TiN (100), bare, reaction Ru(tmm)(CO)3 → Ru(tmm)(CO)2* + CO* (Ru(tmm)(CO)3 = tricarbonyl(trimethylenemethane)ruthenium) at a full inhibitor layer of butanoic acid (bound by nPrCOOH → C4H7O2* + ½ H2; 5.6 per nm²), simulation cell cross-section 1.78 nm²
functional: rev-vdW-DF2//r2SCAN+rVV10
remark: not checked against measurements; from a constrained structure, not a true saddle
apparent activation energy relative to the separated reactants: 4.70 eV
ETS(inhibited) − ETS(uninhibited), each at its best site: 5.00 eV

amorphous TiO2 with 4.1 OH per 100 Å² of surface, reaction Mo(C6H6)2 → Mo(C6H6)* + C6H6, in-plane cell area 1.46 nm², pressure of the gas 10 Pa
functional: transition-state theory on optB88-vdW//r2SCAN+rVV10
remark: not checked against measurements; its electronic state is in doubt; one patch of a glass that a learned potential made
Arrhenius-form activation energy for release of the gaseous product from the surface at 250 °C: 0.55 eV
250 °C desorption rate constant of the gaseous product, as log10(k/s⁻¹): 10.9

bare Rh(111) surface, inhibitor layer of aniline (bound by aniline → C6H6N* + ½ H2), simulation cell cross-section 0.99 nm²
functional: r2SCAN+rVV10
remark: this method missed its lab check on layers' densities and losses
areal density at saturation (limit: no sites left, or further molecules bound more than 2.0 eV less strongly than the first): 3.0 molecules per nm²

wurtzite-type CoO(0001) surface with a bridging OH coverage of 5.7 nm⁻² (model of the native oxide of Co), reaction C4H9O3P* + H* → C4H10 + O3P* at a full inhibitor layer of butylphosphonic acid (bound by BuPO3H2 → PC4H10O3* + H*; 2.8 per nm²), simulation cell cross-section 1.40 nm²
functional: rev-vdW-DF2//r2SCAN+rVV10
remark: r2SCAN+rVV10 missed its lab check on layers' densities and losses; a product that is written as adsorbed lies loose; other bonds change too; this method nearly closes the oxide's gap
E_rxn, adsorbed final state: 1.23 eV
reaction energy ΔE, products fully separated: 1.68 eV
gaseous product desorption energy: 0.44 eV

α-cristobalite SiO2(101) with 4.9 OCH3 per nm², reaction C-H* + RuO4 → C-(RuO4·H)*, 1.63 nm² cell
functional: rev-vdW-DF2//r2SCAN+rVV10
remark: r2SCAN+rVV10 missed its lab check on barriers
activation barrier relative to the adsorbed state: 0.92 eV
apparent activation energy relative to the separated reactants: 0.57 eV

bare Ru(0001) surface, reaction AlHMe2 → AlCH3* + H* + CH3* (in which further bonds part too; AlHMe2 = hydridodimethylaluminium), simulation cell cross-section 1.01 nm²
functional: optB88-vdW//r2SCAN+rVV10
remark: not checked against measurements
ΔE, separated reactants → adsorbed products, annealed surface: -3.15 eV

β-Si3N4(0001) with 6.0 OH and 6.0 NH per nm², carrying the product of O-H* + Mo(MeCp)(CO)2(NO) → O-Mo(CO)2(NO)* + MeCpH, reaction Mo(CO)2(NO)* + H2 → Mo(CO)(NO)(H2)* + CO, simulation cell cross-section 1.50 nm²
functional: rev-vdW-DF2//r2SCAN+rVV10
remark: not checked against measurements; a higher saddle may lie on the way; the precursor's own reaction is doubtful; the saddle may be that of another motion; the slab has a lower form
activation barrier relative to the adsorbed state: 1.34 eV
apparent activation energy relative to the separated reactants: 1.16 eV

hydroxylated (-111) surface of monoclinic HfO2 with terminal and bridging OH coverages of 2.3 and 2.3 nm⁻², respectively, reaction O-H* + MoO2Cl2 → O-MoO2Cl* + HCl at a full inhibitor layer of (dimethylamino)trimethylsilane (bound by SiMe3(NMe2) + H* → SiC3H9* + C2H7N; 3.1 per nm²), less one molecule per cell,, in-plane cell area 1.31 nm², pressure of the gas 10 Pa
functional: transition-state theory on r2SCAN+rVV10
remark: not checked against measurements; a lower path may exist; from a constrained structure, not a true saddle; the reference layer relaxed to a lower form; the top may be a constrained point on the way into the layer; with estimated vibrations
log10(r_net / s⁻¹) per site at 250 °C, competing reactions neglected: -5.8
log10(r_net / s⁻¹) per site at 400 °C, competing reactions neglected: -1.7
log10(r_net / s⁻¹) per site at 550 °C, competing reactions neglected: -0.2

bare Cu(100), reaction Ru(tmm)(CO)3 → Ru(tmm)(CO)2* + CO* (Ru(tmm)(CO)3 = tricarbonyl(trimethylenemethane)ruthenium) at a full inhibitor layer of butanethiol (bound by BuSH → C4H9S* + ½ H2; 5.9 per nm²), 1.01 nm² cell
functional: r2SCAN+rVV10
remark: a surface atom is drawn up, over an unknown barrier; an unconfirmed saddle
Bader atomic charge of the Cu atom taking part in the reaction, at the transition state: 0.56 e
Bader atomic charge of the Ru atom taking part in the reaction, at the transition state: 0.71 e
Bader atomic charge of the C atom taking part in the reaction, at the transition state: 0.89 e

disordered RuO2 layer on Ru(0001), with 3.8 OH per nm² (a model of ruthenium's native oxide), H2O adsorbed on a full inhibitor layer of (dimethylamino)trimethylsilane (bound by SiMe3(NMe2) + H* → SiC3H9* + C2H7N; 2.5 per nm²), 1.57 nm² cell
functional: rev-vdW-DF2//r2SCAN+rVV10
remark: r2SCAN+rVV10 missed its lab check on layers' densities and losses; its electronic state is in doubt; one patch of a glass that a learned potential made
adsorption energy for molecular (undissociated) adsorption, negative if favourable: -0.75 eV

bare Mo(110) surface, reaction Si(OH)(OtBu)3 → Si(OtBu)3* + OH* (Si(OH)(OtBu)3 = tris(tert-butoxy)(hydroxy)silane) at a full inhibitor layer of butanethiol (bound by BuSH → C4H9S* + ½ H2; 5.9 per nm²), less one molecule per cell,, in-plane cell area 1.54 nm², pressure of the gas 10 Pa
functional: transition-state theory on optB88-vdW//r2SCAN+rVV10
remark: not checked against measurements; a structure isn't fully relaxed; a surface atom is drawn up, over an unknown barrier; from a constrained structure, not a true saddle; with estimated vibrations
Arrhenius activation energy of the reaction from the adsorbed state at 250 °C: 7.38 eV
log k (base 10, k in s⁻¹) for the surface reaction from the adsorbed state at 250 °C: -58.9
log10 of the reaction probability at 250 °C: -69.7

hexagonal-phase La2O3(0001) hydroxylated to 10.0 OH groups/nm², reaction MoF6 → MoF5* + F*, in-plane cell area 1.20 nm², pressure of the gas 10 Pa
functional: transition-state theory on optB88-vdW//r2SCAN+rVV10
remark: r2SCAN+rVV10 missed its lab check on sticking probabilities; includes a surface proton's move; other bonds change too; the product can fall back, so it assumes a further step that takes 1 s; the slab has a lower form; the surface has many forms, and lower ones may exist
log10(r_net / s⁻¹) per site at 150 °C, competing reactions neglected: 2.0
log10(r_net / s⁻¹) per site at 250 °C, competing reactions neglected: 2.2
log10(r_net / s⁻¹) per site at 350 °C, competing reactions neglected: 2.4
log10(r_net / s⁻¹) per site at 450 °C, competing reactions neglected: 2.6

amorphous Al2O3 with 7.2 OH per 100 Å² of surface, MoO2Cl2 adsorbed on a full inhibitor layer of butylsilane (bound by SiH3(nBu) + H* → SiC4H11* + H2; 2.7 per nm²), in-plane cell area 1.11 nm², pressure of the gas 10 Pa
functional: transition-state theory on HSE06-D3(BJ)//r2SCAN+rVV10
remark: not checked against measurements; one patch of a glass that a learned potential made; the slab has a lower form; with estimated vibrations
lg θeq for molecular adsorption at 400 °C, with no reactions considered: -7.2

bare CoSi2(111) with the surface stacking sequence Si/Co/Si, reaction Mo(CO)6 → Mo(CO)5* + CO*, simulation cell cross-section 1.10 nm²
functional: RPBE//r2SCAN+rVV10
remark: r2SCAN+rVV10 missed its lab check on barriers; a higher saddle may lie on the way; other bonds change too
apparent activation energy relative to the separated reactants: 1.70 eV

model native oxide of Mo: a-MoO3, 4.1 OH nm⁻², reaction O-H* + MoCl5 → O-MoCl4* + HCl at a full inhibitor layer of bis(dimethylamino)dimethylsilane (bound by SiMe2(NMe2)2 + H* → SiC4H12N* + C2H7N; 2.0 per nm²), less one molecule per cell,, in-plane cell area 1.46 nm², pressure of the gas 10 Pa
functional: transition-state theory on r2SCAN+rVV10
remark: not checked against measurements; from a constrained structure, not a true saddle; one patch of a glass that a learned potential made; the reference layer relaxed to a lower form; the top may be a constrained point on the way into the layer; with estimated vibrations
Arrhenius activation energy of the reaction from the adsorbed state at 400 °C: 0.51 eV
log10 A (s⁻¹), reaction from the adsorbed state, 400 °C: 13.2
log k (base 10, k in s⁻¹) for the surface reaction from the adsorbed state at 400 °C: 9.4
log10 of the rate constant of the reverse reaction in s⁻¹ at 400 °C: 11.7
log10 of the reaction probability at 400 °C: 0.0

bare W(110) surface, inhibitor layer of butanethiol (bound by BuSH → C4H9S* + ½ H2), simulation cell cross-section 1.48 nm²
functional: rev-vdW-DF2//r2SCAN+rVV10
remark: r2SCAN+rVV10 missed its lab check on layers' densities and losses
areal density at saturation (limit: no sites left, or further molecules bound more than 2.0 eV less strongly than the first): 6.1 molecules per nm²

H/Si0.5Ge0.5(100)-(2×1) (two H per dimer, one on each atom), reaction Ge-H* + SiCl4 → Ge-SiCl3* + HCl, in-plane cell area 1.22 nm², pressure of the gas 10 Pa
functional: transition-state theory on rev-vdW-DF2//r2SCAN+rVV10
remark: this method missed its lab check on sticking probabilities; one random arrangement of the alloy; other bonds change too; with estimated vibrations
log10(r_net / s⁻¹) per site at 150 °C, competing reactions neglected: -16.2
log10(r_net / s⁻¹) per site at 250 °C, competing reactions neglected: -13.0
log10(r_net / s⁻¹) per site at 350 °C, competing reactions neglected: -10.8
log10(r_net / s⁻¹) per site at 450 °C, competing reactions neglected: -9.2

bare Ta(110), reaction Ru(tmm)(CO)3 → C7H5O3Ru* + H* (by C-H scission; Ru(tmm)(CO)3 = tricarbonyl(trimethylenemethane)ruthenium), 1.23 nm² cell, gas at 10 Pa
functional: transition-state theory on optB88-vdW//r2SCAN+rVV10
remark: r2SCAN+rVV10 missed its lab check on sticking probabilities; the adsorbed molecule has a nearly broken bond
log10(r_net / s⁻¹) per site at 150 °C, competing reactions neglected: 4.2
log10(r_net / s⁻¹) per site at 250 °C, competing reactions neglected: 4.2
log10(r_net / s⁻¹) per site at 350 °C, competing reactions neglected: 4.1
log10(r_net / s⁻¹) per site at 450 °C, competing reactions neglected: 4.1